crystal, system, theory, remark, "log₁₀ of the equilibrium fractional surface coverage of the undissociated molecule at 250 °C, reactions excluded"
"TiN(111), with a full layer of O in the places of the next N, and H on one O in three, carrying the product of O-H* + Ru(EtCp)(NC4H4) → O-Ru(EtCp)* + pyrrole", "H2 adsorbed, A = 0.93 nm², P = 10 Pa", transition-state theory on rev-vdW-DF2//r2SCAN+rVV10, not checked against measurements; the precursor's own reaction is doubtful, -7.7